DFT results

- Sr6AsP2 in Pnnm: r2SCAN+rVV10 Sr–P nearest-neighbor distance 3.02 Å, Sr–As nearest-neighbor distance 3.08 Å
- Cs$_3$ZrF$_7$ in Cm: r²SCAN Zr–F nearest-neighbor distance 2.04 Å, Cs–F nearest-neighbor distance 2.89 Å